Simulation summary

LiCl·H2O (Cmcm) by r²SCAN+rVV10 => computed band gap 4.66 eV
CsTi9B12Sb6 (P-31m) by r²SCAN+rVV10 => computed band gap 0.00 eV
TaFeRuAl (P4/nmm) by r²SCAN => computed band gap 0.27 eV
CaCu2O4 (Fmmm) by HSE => computed band gap 2.15 eV
CsMgBeClF4 (F-43m) by HSE => computed band gap 6.51 eV
Ba3Sr9Bi4I4Br8 (C2/m) by HSE => computed band gap 1.83 eV
Ag6Ta5TeF36 (Pm) by HSE => computed band gap 2.79 eV
EuInCl3 (Cmcm) by HSE => computed band gap 2.32 eV